cubic gallium monoarsenide, vacancy on the arsenic sublattice complexed with silicon substituting for arsenic (V$_{As}$–Si$_{As}$), net spin moment: 1 μB for charge -1, 0 μB for charge -2, metastable defect configuration for charge -1
functional: HSE06
remark: one charge is never the lowest (negative U); the pair isn't bound at some charges; such values missed their lab check
ΔE$_{rel}$ at q = -1, initial geometry q = -2: 0.50 eV
ΔE$_{rel}$ at q = -2, initial geometry q = -1: 0.54 eV

α-quartz silicon(IV) oxide (space group P3$_2$21, no. 154), vacancy on the silicon sublattice complexed with tin substituting for silicon (V$_{Si}$–Sn$_{Si}$), lowest formation energy configuration for each q
functional: DD-r2SCAN
remark: depends on the cell's size; not checked against measurements
lowest eigenvalue of the elastic dipole tensor in charge state 0 (positive for lattice expansion): -14.2 eV
middle principal value of the elastic dipole tensor P$_{ij}$ at q = 0 (positive = expands the crystal): 2.8 eV
maximum eigenvalue of the elastic dipole tensor P$_{ij}$ for q = 0 (positive = expansive): 5.5 eV

hydroxylated (010) surface of β-Ga$_2$O$_3$ with terminal and bridging OH densities of 5.8 and 5.8 nm⁻², respectively, reaction O-SnMe(NMe2)2* + H2O → O-SnMe(NMe2)(OH)* + HNMe2 (co-reactant's ligand exchange; following O-H* + SnMe(NMe2)3 → O-SnMe(NMe2)2* + HNMe2; the grafted Sn is bonded to one O and one OH of the surface), periodic surface cell, 1.37 nm²
functional: transition-state theory on r2SCAN+rVV10
remark: this method missed its lab check on barriers; a higher saddle may lie on the way; the barrier may be largely the molecule's release from another site
log10 of the rate coefficient in s⁻¹ for crossing the barrier out of the adsorbed state at 300 °C: 5.8
log10 of the rate coefficient in s⁻¹ for crossing the barrier out of the adsorbed state at 400 °C: 6.7

alpha-aluminium oxide (space group R$\bar{3}$c, no. 167), fluorine substituting for oxygen complexed with carbon substituting for oxygen (F$_{O}$–C$_{O}$), lowest formation energy configuration for each q
functional: HSE06
remark: the spin is unsure; the supercell may bias an open shell's anisotropy; not checked against measurements
minimum eigenvalue of the elastic dipole tensor P(q = +1), electron chemical potential at the VBM (positive for a defect that expands the host): 4.8 eV
intermediate principal value of the elastic dipole tensor (positive = expansive) for charge state +1, Fermi level at the VBM: 6.7 eV
largest principal value of the elastic dipole tensor in charge state +1 with the Fermi level at the VBM (positive for lattice expansion): 21.5 eV

α-quartz germanium oxide, vacancy on the germanium sublattice (V$_{Ge}$), net spin moment: 0 μB for charge -2, 1 μB for charge -3, metastable defect configuration for charge -2
functional: r²SCAN
remark: a lower electronic state was found; one charge is never the lowest (negative U); an unsure charge correction; such values missed their lab check
ΔE$_{rel}$ at q = -2, initial geometry q = -3: 3.22 eV

transition state of the gas-phase abstraction Ru(MeCp)2 + H → Ru(cyclo[C(CH2)CHCHCHCH])(MeCp) + H2, via the spin-doublet route
functional: ωB97X-D3(BJ)
magnitude of the imaginary wavenumber: 1433 1/cm
total Hirshfeld charge of the reactant 1 fragment: 0.02 e
fragment spin population of reactant 1: 0.59

bare Mo(110), gain peak (mostly the umbrella of CH3 bonded to three Mo) in the infrared difference spectrum (after less before, reacting groups only, field normal to the surface, 20 cm-1 line width) of the step AlMe2(OiPr) → AlMe(OiPr)* + Me*, 1.1 nm² cell
functional: r2SCAN+rVV10
remark: not checked against measurements; the product may have lower forms
height-matched single-line IR intensity gained per simulation cell: 10 km/mol

monoclinic HfO2 (space group P21/c), Si on Hf's site next to Ti on Hf's site, charge -1, spin 1/2, about C1 symmetry, nucleus: O with 1 Ti at 2.01 Å and 2 Hf at 2.06 to 2.10 Å, 2.01 Å from the atom with the most spin
functional: PBEsol on HSE06 geometries
isotropic hyperfine parameter a for ¹⁷O: 5.01 MHz
anisotropic part b of the ¹⁷O hyperfine interaction (A∥ = a$_{iso}$ + 2b): -2.13 MHz
eQV_zz/h at the ¹⁷O nucleus: -1.10 MHz
atomic spin population (Voronoi partitioning): 0.011 electrons

Ti$_5$Si$_3$(0001) slab with one Zr atom substituted at the Ti site 0.2 Å below its Si/Ti-terminated surface
functional: rev-vdW-DF2
height of Zr relative to the top atomic plane of the clean surface: 0.00 angstrom
Zr off-centering distance: 0.19 angstrom
shortest Zr–Si distance: 2.62 angstrom
shortest Zr–Ti distance: 3.03 angstrom
AIM atomic charge q_Zr: 1.01 e
maximum host-atom displacement: 0.11 angstrom

Ti diffusion along the Σ11 (332)[1-10] symmetric tilt grain boundary in fcc Al
functional: PBEsol
remark: the same calculation in r2SCAN missed its lab check; may depend on the cell's width
minimum activation energy over directions, referenced to bulk diffusion: -0.87 eV
activation energy of the triple product sδD_gb minus that of bulk diffusion (easiest direction): -0.92 eV

CH3CH2O adsorbed on Ru(0001) precovered with 2.5 acac per nm², 1.59 nm² cell, acac: acetylacetonate
functional: rev-vdW-DF2
remark: this method missed its lab check on clean surfaces; an adsorbed state may be short-lived
ΔE$_{form}$ with CH$_4$, H$_2$O and H$_2$ gases as the energy reference: 1.02 eV

W (space group Im-3m), Ir on W's site at the 1/2⟨111⟩ edge dislocation, Burgers vector 1/2⟨111⟩, line along ⟨112⟩, glide plane (110), one defect per 7.7 Å of line
functional: PBEsol
core-centre distance of the minimum-energy site: 0.7 angstrom